With HSE06 hybrid DFT, we obtain for the N–C complex (N$_{\mathrm{C}}$–C$_{\mathrm{Si}}$) in zinc-blende silicon carbide (3C polytype, charge 0, spin 1/2, about C3v symmetry, nucleus: Si with 4 C at 1.87 to 1.91 Å, 2.66 Å from the atom with the most spin, mean of 3 alike) (remark: the isotropic part lacks core polarization) a ²⁹Si principal hyperfine coupling constant (smallest in magnitude) of -42.8 MHz, an intermediate-magnitude principal value of the ²⁹Si hyperfine tensor of -44.3 MHz and a ²⁹Si principal hyperfine coupling constant of largest magnitude of -52.5 MHz. Calculations on the Cr–Au complex (Cr$_{\mathrm{i}}$–Au$_{\mathrm{Si}}$) in diamond cubic silicon (#227) (charge 0, spin 3/2, about C3v symmetry, nucleus: Si with 4 Si at 2.36 to 2.42 Å and 1 Cr at 2.75 Å, 2.75 Å from the atom with the most spin, mean of 3 alike) with HSE06 hybrid DFT (remark: may be spin-contaminated; sensitive to the k-mesh; the isotropic part lacks core polarization) yield a ²⁹Si principal hyperfine coupling constant (smallest in magnitude) of -0.57 MHz, an intermediate-magnitude principal value of the ²⁹Si hyperfine tensor of 4.48 MHz and a ²⁹Si principal hyperfine coupling constant of largest magnitude of 5.70 MHz.